Calculated properties

With transition-state theory on rev-vdW-DF2//r2SCAN+rVV10, we obtain for the reaction [C5H13O2Si]* + Mo(PhEt)2 → [C5H13O2Si]Mo(PhEt)* + PhEt (Mo(PhEt)2 = bis(ethylbenzene)molybdenum) at a full inhibitor layer of trimethoxy(propyl)silane (bound by Si(nPr)(OMe)3 + H* → SiC5H13O2* + CH4O; 2.8 per nm²) on amorphous SiO2 with 4.1 OH per nm² (1.45 nm² cell, gas at 10 Pa) (remark: not checked against measurements; from a constrained structure, not a true saddle; one patch of a glass that a learned potential made; the slab has a lower form; with estimated vibrations) a log10(net TOF / s⁻¹) at 150 °C, without competing reactions of -30.5, a log10(net TOF / s⁻¹) at 250 °C, without competing reactions of -25.0 and a log10(net TOF / s⁻¹) at 350 °C, without competing reactions of -21.3.